formula	symmetry	system	theory	remark	result	observed
the gas-phase reaction In(iBu)3 → In(iBu)2 + iBu	-	-	ωB97M(2)//PBE0-D3(BJ)	not checked against measurements	bond dissociation enthalpy at 298 K 257.4 kJ/mol	-
isolated neutral Y–Ta atom pair	-	lowest state identified, atoms colliding head-on, vs. initial relative kinetic energy	scalar-relativistic r2SCAN	not checked against measurements	distance of closest approach (at 300 eV) 0.936 Å; distance of closest approach (at 1000 eV) 0.695 Å; distance of closest approach (at 3000 eV) 0.514 Å	-
Mo(110)-(2×1) with 0.5 ML of O in threefold hollow sites	-	surface Mo atom (bonded to 2 O and 10 Mo, and to Cl of the adsorbate; 1.1 Å below the adsorbate-free surface's top heavy atom) beside adsorbed atomic Cl, adsorbed at a surface density of 0.89 × 10¹⁴ per cm²	r2SCAN+rVV10	-	shortest bond length Mo-O 2.05 Å; longest bond length Mo-O 2.07 Å; shortest bond length Mo-Mo 2.68 Å; longest bond length Mo-Mo 3.16 Å; bond length Mo-Cl (to the adsorbate) 2.57 Å	-
amorphous InGaZnO_x (In/Ga/Zn molar ratio 2/2/1)	-	O atom (bonded to 2 In and 1 Ga; 3.26 Å from the defect) at interstitial H (charge +1; as a hydroxyl; nearest metals In at 2.3 Å, Ga at 2.6 Å, In at 2.6 Å, In at 2.7 Å and Ga at 2.9 Å)	r2SCAN	such values missed their lab check; a learned potential made the glass	quadrupole coupling C_Q of ¹⁷O 5.64 MHz; field-gradient asymmetry η 0.23	-
amorphous InGaZnO_x (In/Ga/Zn molar ratio 5/1/6)	-	Zn atom (neighbours O at 1.97, 1.98 and 1.98 Å; H at 1.59 Å; nearest metal Zn at 2.84 Å; 1.59 Å from the defect) at an O vacancy holding one H (charge -1; as H on metal; the missing O was bonded to 2 In and 2 Zn; nearest metals In at 1.6 Å, In at 1.9 Å, In at 2.5 Å, Zn at 2.5 Å and Zn at 2.8 Å)	HSE06 on r2SCAN geometries	such values missed their lab check; a learned potential made the glass; it may ionize in a larger cell; metals trap two of the electrons, and in HSE06 such forms are almost never as stable as charge +1; includes a lasting rearrangement of the glass	quadrupole coupling C_Q of ⁶⁷Zn 12.5 MHz; field-gradient asymmetry η 0.07	-
clean GaAs(001)-c(4×4)β	-	reaction Ga(C2H5)3(g) → Ga(C2H5)2* + C2H5* (dissociative adsorption) at the two atoms of one dimer (bare As and bare As), the dimer is the middle one of its block, 1.28 nm² cell	HSE06-D3(BJ)//r2SCAN+rVV10	r2SCAN+rVV10 missed its lab check on barriers	activation barrier (from the adsorbed state) 1.37 eV; transition-state energy (relative to the separated reactants) 0.35 eV; reverse barrier 2.20 eV; overall barrier (largest rise from any state to a later one) 1.37 eV	-
aqueous cleavage of the Si-O bond of Si(OH)2-O in the ring Si(OH)2O(SiH2O)2 (a cluster model of strained SiO2) by water	-	3 additional explicit water molecules, pure water, associative mechanism	PBE0-D3(BJ)/SMD//B3LYP-D4	this method missed its lab check; in ωB97M-V/SMD it lies below a neighboring minimum, so is no barrier from that side	Gibbs energy of the second transition state relative to the separated reactants (2 H transfers, 25 °C) 71.4 kJ/mol; Gibbs energy of the third transition state relative to the separated reactants (Si-O breaks and H transfer, 25 °C) 75.5 kJ/mol	-
bixbyite In2O3	Ia-3	C on In's site, C2-symmetric In site, charge +1, C relaxed off the site, like an interstitial beside a vacancy, no free-carrier scattering, 1e20 defects/cm³	r2SCAN + T-matrix and Boltzmann transport	this method missed its lab check on dopants that give free carriers; the defect's scattering is probably a little low; rough, as an atom is too loosely held to be harmonic	reduction of the lattice thermal conductivity at 300 K 33 %; added thermal resistivity at 300 K 37 m K/kW	-
a single Ir adatom on one layer of pseudomorphic Ir on Rh(111)	-	-	r2SCAN+rVV10	not checked against measurements; the program warned about an electronic state; the slab's magnetism may be an artefact; the added element's arrangement is assumed	hopping diffusion barrier in the easiest direction 0.321 eV	-
cubic ruthenium aluminide	Pm-3m	Ta_Al defect	PBEsol on r2SCAN geometries	not checked against measurements	solution energy (against bulk Ta and bulk Al) -0.44 eV	-
clean (001) face of TiSi2 in the C54 structure	-	surface Si atom (bonded to 2 Si and 2 Ti, and to N of the adsorbate; 0.2 Å above the adsorbate-free surface's top heavy atom) beside intact adsorbed N2, adsorbed at a surface density of 0.64 × 10¹⁴ per cm²	PBEsol ΔSCF on r2SCAN+rVV10 geometries	its lab check passed, but had no case like this; the thin slab distorts; the surface is metastable, as it has a lower form; a bond of the surface opens	core-level Si 2p3/2 binding energy (from the Fermi level, calibrated to one measured line) 99.72 eV; core-level Si 2p3/2 binding-energy shift (relative to the substrate's own line) 0.56 eV	-
tetragonal YRh2Si2	I4/mmm	cell and coordinates from the r²SCAN meta-GGA	r2SCAN	-	product ρλ of resistivity and mean free path (constant mean free path, along a) 19.3 ×10⁻¹⁶ Ω m²; product ρλ of resistivity and mean free path (constant mean free path, along c) 11.3 ×10⁻¹⁶ Ω m²; product ρλ of resistivity and mean free path (constant mean free path, from the conductivity's mean over directions) 15.6 ×10⁻¹⁶ Ω m²	-
Si(100)-(2×1), with one F on each dimer atom	-	recoil ejection of F from the surface, kick 50° from the outward normal at a random open azimuth to the F atom, which has 1 F-Si bond to the surface and is outermost, 1.18 nm² cell at 0 K	PBEsol on r2SCAN geometries	the same calculation in r2SCAN missed its lab check on differences between elements' cohesive energies	frozen-atom removal energy (to take neutral F far away with every atom frozen) 6.09 eV	-
dissociation of Zn(acac)* into Zn* and acac* on Co(0001)	-	acac: acetylacetonate	harmonic transition-state theory on rev-vdW-DF2	this method missed its lab check on barriers; the saddle is mainly another motion than the bond's breaking	log10 of the forward rate constant in s⁻¹ (200 °C) 8.5; log10 of the forward rate constant in s⁻¹ (300 °C) 9.0; log10 of the forward rate constant in s⁻¹ (400 °C) 9.4; log10 of the backward rate constant in s⁻¹ (300 °C, per site at unit coverages) 8.8	-
Heusler Ni2ZrGa	Fm-3m	-	r2SCAN	the lattice has imaginary phonons at 295 K in one or more functionals	lattice constant a 6.062 Å	a = 6.098 Å (L2_1 Heusler, polycrystal, 300 K, powder XRD Rietveld)
α-quartz SiO2	P3221	C on Si's site next to interstitial O, in its lowest form at each charge	HSE06	not checked against measurements	lowest principal value of the elastic dipole (positive if it expands the crystal) (charge 0) -9.7 eV; middle principal value of the elastic dipole (positive if it expands the crystal) (charge 0) -5.5 eV; highest principal value of the elastic dipole (positive if it expands the crystal) (charge 0) 9.7 eV	-
[Au(C2H3N3)(H2O)]+ in water	-	linear, singlet, ligand bound by 1 ring N, protonated at ring N; ligand, in any protonation state: 1,2,4-triazole	ωB97M-V/SMD//B3LYP-D4 with no outer waters	-	intrinsic atomic orbital charge on Au 0.55 e; intrinsic atomic orbital charge on the 1,2,4-triazole ligand 0.27 e; intrinsic atomic orbital charge on the water ligand 0.18 e; intrinsic atomic orbital charge on the most positive H 0.454 e	-
amorphous In-Zn oxide (In:Zn = 1:5)	-	Zn atom (bonded to 4 O at 1.91 to 2.12 Å), defect-free, quenched sample 2	r2SCAN with semicore states	such values missed their lab check; a learned potential made the glass	quadrupole coupling C_Q of ⁶⁷Zn 26.4 MHz	-
alpha-Al2O3	R-3c	Sb on Al's site, net spin 1 μB at charge -3 and 0 μB at charge -4, in a metastable form at charge -3	DD-r2SCAN + one-dimensional multiphonon theory with HSE06 coupling	one charge is never the lowest (negative U); an unsure charge correction; the carrier changes its orbital on the way; the repulsion is overstated; depends on where the coupling is taken; such values missed their lab check badly, and real capture can be far faster	direct multiphonon capture cross-section at 300 K (electron capture at charge -3) 3e-23 cm²	-
gas-phase dissociative ionization e⁻ + HfCp2Br → HfCp2 + Br⁺ + 2 e⁻	-	-	r2SCAN-D4//ωB97X-D3(BJ)	not checked against measurements; a ground state's spin is unsure	thermochemical threshold energy at 0 K 16.60 eV	-
gas-phase dissociative electron attachment e⁻ + MoCp2(NH2)2 → MoCp(NH2)2⁻ + Cp	-	-	B2GP-PLYP-D3(BJ)//ωB97X-D3(BJ)	not checked against measurements; a ground state's spin is unsure	thermochemical threshold energy at 0 K 2.31 eV	-
gaseous MnCl	-	-	PBE0-D3(BJ)	-	Mn-Cl distance (centre to ligand) 2.233 Å; intrinsic atomic orbital charge on the central Mn 0.77 e; Bader charge on the central Mn 0.71 e	-
aqueous half-reaction [CrO2Cl(OH)] + 2 H2O + 3 H⁺ + 3 e⁻ ⇌ [CrCl(OH)2(H2O)3]	-	-	PBE0-D3(BJ)/SMD//B3LYP-D4 with no outer waters	the same calculation in ωB97M-V/SMD missed its lab check; the method's mean absolute error on like measurements is 0.38 V	standard reduction potential vs SHE 1.34 V	-
zincblende indium phosphide	-	La_In defect, uncharged defects, concentration 1×10^20 cm^-3	r2SCAN + T-matrix and Boltzmann transport	this method missed its lab check	reduction of the lattice thermal conductivity at 300 K 68 %; added thermal resistivity at 300 K 33 m K/kW	-
W in place of one Si atom in the top plane of the Si-terminated MnP-type RhSi(011) surface	-	b < a < c setting	r2SCAN+rVV10 on rescaled rev-vdW-DF2 geometries	the same calculation in rev-vdW-DF2 missed its lab check on pure metals; magnetic, but relaxed without spin; reference state: a whole plane shifted sideways, so it may depend on the slab's size	segregation energy (from the like site 4.2 Å deep, negative if this site is favored) 0.35 eV	-
beta-Si3N4	P63/m	Ge on Si's site next to a vacancy of N, on the N site with 3 Si neighbours at a mean 1.74 Å, net spin 0 μB at charge +1 and 1 μB at charge 0, in a metastable form at charge 0	DD-r2SCAN	such barriers missed their lab check, and real ones can be far lower	Marcus capture barrier (electron capture at charge +1) 1.27 eV	-
amorphous In-Zn oxide (In:Zn = 1:1)	-	Zn atom (bonded to 5 O at 1.98 to 2.30 Å), defect-free, quenched sample 2	LAK on r2SCAN geometries	such values missed their lab check; a learned potential made the glass; the sign means little, as η is near 1	quadrupole coupling C_Q of ⁶⁷Zn -15.0 MHz	-
N dangling bond (backed by three Al) with O in place of the N near the interface of Al2O3 on Al0.25Ga0.75N(0001)	-	1.3 Å deep in Al0.25Ga0.75N, interface 2, N-face (000-1) Al0.25Ga0.75N/Al2O3	TASK	one site in one model; shallow levels aren't counted	stable charge with the Fermi level at the VBM of Al0.25Ga0.75N 1 e; stable charge with the Fermi level at the CBM of Al0.25Ga0.75N 0.00 e	-
amorphous InGaZnO4 (cooled at 3 K/ps)	-	O atom (neighbours Ga at 1.85 Å (which has 3 O), Ga at 1.89 Å (5 O), Zn at 1.94 Å (5 O); 3.2 Å from the defect) at an O vacancy holding one H (charge 0; as H on metal; the missing O was bonded to 1 In, 1 Ga and 2 Zn; nearest metals Ga at 1.8 Å, Zn at 2.1 Å, In at 2.4 Å, Zn at 2.5 Å and Ga at 3.5 Å)	r2SCAN	not checked against measurements; a learned potential made the glass; it may ionize in a larger cell; this form is never the stable one in HSE06	isotropic ¹⁷O hyperfine coupling -54.6 MHz; principal ¹⁷O hyperfine value (smallest in size) -42.7 MHz; principal ¹⁷O hyperfine value (middle in size) -43.0 MHz; principal ¹⁷O hyperfine value (largest in size) -78.0 MHz	-
cubic purple plague	Fm-3m	O_i defect, p(H2O) = p(H2) = 1 bar, assuming no compound formation	PBEsol on rescaled r2SCAN geometries	not checked against measurements	log10 of the solubility in O atoms per host atom (100 °C) -11.9; log10 of the solubility in O atoms per host atom (400 °C) -7.0; log10 of the solubility in O atoms per host atom (800 °C) -4.6	-
C	Fd-3m	under a constant hydrostatic pressure of 8 GPa, in shear on (111) along [11-2], other stresses relaxed, stress and strain counted from the hydrostatic state	r2SCAN	on a k-mesh that may miss the band edges	calculated band gap (at 0% shear strain) 4.40 eV; calculated band gap (at 1.4% shear strain) 4.11 eV; calculated band gap (at 3.5% shear strain) 3.66 eV; calculated band gap (at 7% shear strain) 2.88 eV; calculated band gap (at 10.5% shear strain) 2.09 eV; calculated band gap (at 14% shear strain) 1.26 eV	-
gas-phase reaction W((CH3)3CN)2(N(CH3)2)2 → W(CH3C(CH3)N)((CH3)3CN)(N(CH3)2)2 + CH3	-	-	PBE0-D3(BJ)	not checked against measurements	reaction enthalpy at 298 K 280.4 kJ/mol; reaction entropy at 298 K and 1 bar 193 J/(mol K)	-